DFT results

The recoil ejection of HfCl from the surface of monoclinic HfO2(-111), initially bare, with O replaced by 2 Cl at 1.5 per nm² (kick along the outward normal to the group HfCl as a whole with ligands that it shared with its neighbours, which has 6 Hf-O, 1 Hf-Cl and 1 Cl-Hf bonds to the surface and whose Hf lies 2.49 Å below the highest atom, 1.31 nm² cell at 0 K, one trajectory after a recoil of 24.13 eV, the departing fragment being the kicked atoms with any ligands that hung on them, less any that have broken away) was studied in r2SCAN molecular dynamics, where its magnetic moment within the departing fragment's atomic spheres at 96.6 fs equals 0.00 Bohr magnetons, its magnetic moment within the departing fragment's atomic spheres at 115.99 fs equals 0.00 Bohr magnetons, its magnetic moment within the departing fragment's atomic spheres at 138.43 fs equals 0.00 Bohr magnetons, its magnetic moment within the departing fragment's atomic spheres at 164.83 fs equals 0.02 Bohr magnetons, its magnetic moment within the departing fragment's atomic spheres at 191.07 fs equals 0.05 Bohr magnetons and its magnetic moment within the departing fragment's atomic spheres at 219.35 fs equals 0.11 Bohr magnetons.
The recoil ejection of Br from the surface of clean Si(100)-p(2×2) buckled-dimer surface after addition of 6.8 HBr per nm² (kick along the outward normal to the Br atom, which has 1 Br-Si bond to the surface and is outermost, 1.18 nm² cell at 0 K, one trajectory after a recoil of 4.076 eV, the departing fragment being the kicked atoms with any ligands that hung on them, less any that have broken away) was studied in r2SCAN molecular dynamics (remark: may be off, as the trajectory didn't conserve energy well), where its magnetic moment within the departing fragment's atomic spheres at 18.39 fs equals 0.00 Bohr magnetons, its magnetic moment within the departing fragment's atomic spheres at 35.99 fs equals 0.00 Bohr magnetons, its magnetic moment within the departing fragment's atomic spheres at 57.99 fs equals 0.00 Bohr magnetons, its magnetic moment within the departing fragment's atomic spheres at 88.79 fs equals 0.00 Bohr magnetons, its magnetic moment within the departing fragment's atomic spheres at 126.19 fs equals 0.00 Bohr magnetons and its magnetic moment within the departing fragment's atomic spheres at 394.59 fs equals 0.08 Bohr magnetons.